Calculated properties

Crystal  Symmetry  Case  Theory  Remark  Result
SiO$_2$/Si$_{0.5}$Ge$_{0.5}$(001) strained to Si  -  Si dangling bond (backed by two Si and one Ge, a centre of the Pb family) near the interface, 0.9 Å into the Si0.5Ge0.5 from interface 1, total charge 0, reaction: Si-Cl + H2O → Si-OH + HCl  RPBE + transition-state theory with a kT/h prefactor  one path at one site in one model; not checked against measurements  decadic logarithm of the forward rate constant in 1/s, corrected for zero-point energy, at 125 °C 5.5; decadic logarithm of the forward rate constant in 1/s, corrected for zero-point energy, at 400 °C 8.7; log10 of the ZPE-corrected reverse rate constant in s⁻¹ at 125 °C 10.2; log10 of the ZPE-corrected reverse rate constant in s⁻¹ at 400 °C 11.6
bare cubic TaN(100), distorted  -  C atom (bonded to 2 H, N and C; one of 4 alike) of intact adsorbed SiH2(NEt2)2, coverage 0.65 per nm²  r2SCAN on r2SCAN+rVV10 geometries  the thin slab distorts; the surface is metastable, as it has a lower form  Bader charge on C in the ground state 0.28 e; spread of the C 1s initial-state shifts across like atoms (highest minus lowest) 0.15 eV
zinc-blende SiGe  -  zinc-for-silicon substitution (Zn$_{\mathrm{Si}}$), an ordered alloy, charge 0, spin 1, about C3v symmetry, nucleus: Si with 4 Ge at 2.39 to 2.41 Å, 4.68 Å from the atom with the most spin, mean of 3 alike  PBEsol on HSE06 geometries  probably depends on the cell's size  spin-up minus spin-down electron count in the atom's Voronoi cell 0.016 electrons
W(110) whose terrace holds 3.5 Br atoms per nm²  -  etch step *WBr4 + *Br → WBr5(g) (the W is an adatom, and takes Br from the terrace), A = 1.13 nm² per surface cell  rev-vdW-DF2//r2SCAN+rVV10  not checked against measurements; a higher saddle may lie on the way; other bonds change too; the open-shell product is less sure; the saddle may be that of another motion  effective activation energy E$_a$,eff (largest uphill climb from any state to a later one, desorption included) 6.74 eV
(1-102)-oriented α-Al$_2$O$_3$ with 6.6 HBr/nm² adsorbed on a previously adsorbate-free surface  -  reaction HBr(g) → HBr(surface, split or whole), A = 1.22 nm² per surface cell  r2SCAN+rVV10  not checked against measurements; a rebuilt layer, which a real surface needn't reach  mean energy change of the reaction on going from zero to this coverage -1.73 eV; avg. reaction energy, initial coverage 4.1 nm⁻², final coverage as stated -1.20 eV
reactant complex of the gas-phase addition MoO2(acac)2 + SiH2Cl2 → MoO(SiH2ClO)(acac)2Cl  -  singlet; acac: acetylacetonate  PW6B95-D3(BJ)//ωB97X-D3(BJ)  not checked against measurements  H(298 K) − ΣH(free reactants, 298 K) -28.9 kJ/mol
gas-phase ion-pair formation e⁻ + IrCp(CO)(thf) → IrCp(CO)⁻ + THF⁺ + e⁻  -  thf: tetrahydrofuran  ωB97M-V//ωB97X-D3(BJ)  not checked against measurements  E$_{th}$ (thermochemical, 0 K) 8.85 eV
layered hexagonal (held flat) AlN with Mg on 37.5% of the cation sites and Mo on 12.5% of the cation sites  -  stress-free, one quasi-random Al24Mg18Mo6N48 cell  HSE06 on r2SCAN+rVV10 geometries  not checked against measurements; an electronic state is unsure; a structure has almost no gap, so the k-mesh may be too coarse; a structure wasn't relaxed in its final electronic state; sensitive to the k-mesh or electronic state  energy relative to the wurtzite phase 27.6 meV per formula unit
a shorted capacitor of wurtzite Al0.67Sc0.33N (0001) between Ru(0001) electrodes  -  8 cation planes thick, ordered alloy with zigzag chains of the rarer cation, hcp Ru strained to fit the film, abrupt single-domain model, with 1/3 N added for each outermost cation at its top interface, polarized toward the top interface, planes counted from the interface that the polarization points away from  r2SCAN+rVV10  not checked against measurements  mean net Bader charge on the cations of cation layer 7 2.23 e; mean net Bader charge on the cations of cation layer 8 2.16 e
hydroxylated MgO(111) with 13.1 bridging OH groups per nm²  -  band of the Si-O stretch of O bonded to three Mg and Si (mixed with the symmetric Mg-O stretch of O bonded to three Mg and Si; one mode per cell) at the reacting site after the step O-H* + SiMe3(NMe2) → O-SiMe3* + HNMe2, A$_{cell}$ = 0.9 nm²  rev-vdW-DF2  the product may have lower forms  average length of the stretching bonds 1.635 angstrom
amorphous In-Ga-Zn oxide (In:Ga:Zn = 1:3:6)  -  O atom (bonded to 2 In, 1 Ga and 1 Zn at 2.04 to 2.24 Å), defect-free, quenched sample 6  r2SCAN with semicore states  such values missed their lab check; a learned potential made the glass  ¹⁷O QCC (C_Q) 2.51 MHz
alpha-quartz SiO2  P3221  S on O's site next to Sn on Si's site, net spin 0 μB at charge 0 and 1 μB at charge -1  HISS  one vibration describes it poorly; such barriers missed their lab check, and real ones can be far lower  classical electron capture barrier at charge 0 from the configuration coordinate diagram 0.00 eV; non-radiative electron-capture barrier by Marcus theory, starting from charge state 0 0.00 eV
amorphous indium gallium zinc oxide with an atomic ratio of In:Ga:Zn = 10:1:1  -  Zn atom (bonded to 4 O; to 5 O without the defect; 2.92 Å from the defect) at an O vacancy (charge +2; the missing O was bonded to 2 In and 1 Ga; nearest metals Ga at 2.1 Å, In at 2.4 Å, In at 2.4 Å, Zn at 2.9 Å and In at 3.5 Å)  LAK on r2SCAN geometries  such values missed their lab check; a learned potential made the glass  ⁶⁷Zn C_Q 17.5 MHz
InP(110) slab, initially bare, with I surface coverage of 12.2 atoms per square nanometre  -  removal of one surface atom as InI3(g), A = 1.47 nm² per surface cell  rev-vdW-DF2//r2SCAN+rVV10  not checked against measurements; a lower structure may exist; a rebuilt layer, which a real surface needn't reach; an upper bound  lowest removal energy found among the sites, with any ligands supplied by the surface 1.46 eV
amorphous Ru$_{80}$P$_{20}$ with one Ru atom replaced by Be  -  arithmetic mean over sites  RPBE on r2SCAN geometries  not checked against measurements; a learned potential made the glass  substitutional formation energy referenced to bulk Be and bulk Ru -0.37 eV
fully H-terminated diamond (111), i.e. one H atop each top-layer C  -  ordered monolayer of the alkyne C12H5F17 (C-H* + R-C≡CH → C-CH=CHR*, R = 1H,1H,2H,2H-perfluorodecyl), packing density 2.61 molecules/nm², 1 per supercell  rev-vdW-DF2  this kind of calculation missed its lab check  molecular layer thickness, taken as the vertical distance from the uncoated surface's top atom to the layer's top atom, H not counted 12.6 angstrom
wurtzite gallium(III) nitride  P6$_3$mc  manganese-for-gallium substitution (Mn$_{\mathrm{Ga}}$), defect conc. 1E20/cm3, q = +2, 2 unpaired e⁻, directional avg., excl. free-carrier scattering  r2SCAN + T-matrix and Boltzmann transport  this method missed its lab check on dopants that give free carriers; the defect's scattering is probably a little low; leaves out scattering by the defect's spin or reorientation; the change in the bonds probably reaches beyond the atoms calculated  phonon thermal conductivity at 300 K with defect-induced force-constant changes but no mass difference 160 W m-1 K-1
O vacancy near the a-Al$_2$O$_3$/monolayer-WSe$_2$ interface  -  2.1 Å deep in the a-Al$_2$O$_3$ layer measured from interface 2, bonded to 3 Al  HSE06+D3(BJ)  one site in one model; one charge is only metastable; this method missed its lab check; includes rebonding  vertical +1 → 0 transition level above the valence band maximum of monolayer WSe$_2$ 1.40 eV; E$_{relax}$ after vertical transition (+1 → 0) 1.80 eV; ΔQ = (Σ m$_i$ ΔR_i²)^½ between charge states +1 and 0 5.7 amu^½ Å
rhodium silicide  Pnma  Cl at a vacancy trap on the Si sublattice, Cl adjacent to 6 Rh and 2 Si  DFT (r2SCAN)  -  shortest chlorine-rhodium distance 2.42 angstrom; shortest chlorine-silicon distance 2.87 angstrom; Cl–vacancy distance (vacancy on the nearest ideal Si site) 0.15 angstrom
Ru(10-10) whose terrace holds 1.1 Cl atoms per nm²  -  etch step *RuCl2 + *Cl → RuCl3(g) (the Ru is an adatom, and takes Cl from the terrace), A = 0.92 nm² per surface cell  transition-state theory on r2SCAN+rVV10  not checked against measurements; its electronic state is in doubt; r2SCAN+rVV10's magnetism here may be an artefact; the products lie above the transition state  log10 k for crossing the barrier at 25 °C (k in s⁻¹) 4.9; log10 k for crossing the barrier at 250 °C (k in s⁻¹) 8.2; log10 k for crossing the barrier at 600 °C (k in s⁻¹) 10.0
adsorbate-free Ge(100) reconstructed p(2×2) with buckled dimers  -  reaction H2 → H* + H* (dissociative adsorption), lateral cell area of 1.28 nm²  r2SCAN+rVV10  -  d(H–Ge) in the product (shorter of the two new bonds) 1.54 angstrom; bond length d_H–Ge in the reaction product (longer of two new bonds) 1.55 angstrom
the gas-phase silylation MoH2Cp2 + SiHCl3 → MoH(SiCl3)Cp2 + H2  -  -  transition-state theory with Eckart tunneling on PW6B95-D3(BJ)//ωB97X-D3(BJ)  not checked against measurements; part of the path wasn't followed, so the barrier may be higher  log10 rate constant (cm3 molecule-1 s-1, 100 °C, high-P limit) -33.4; log10 rate constant (cm3 molecule-1 s-1, 200 °C, high-P limit) -29.3; log10 rate constant (cm3 molecule-1 s-1, 300 °C, high-P limit) -26.5; log10 rate constant (cm3 molecule-1 s-1, 400 °C, high-P limit) -24.6
SiHN(C(CH$_3$)(NCH$_3$))(CH$_3$) adsorbed on Co/Si-terminated CoSi$_2$(110)  -  -  rev-vdW-DF2  this method missed its lab check  E$_f$ (vs. CH$_4$(g), NH$_3$(g), SiH$_4$(g), H$_2$(g)) 2.41 eV
clean rhodium (111) surface  -  ordered monolayer of the amine C12H27N (R-NH2 → RNH2*, R = dodecyl), packing density 5.36 molecules/nm², 1 per supercell  rev-vdW-DF2  -  number of gauche defects in the tails 0 per cell; mean molecule–substrate bond count 1 per molecule; adsorbate–surface N–Rh bond length 2.16 angstrom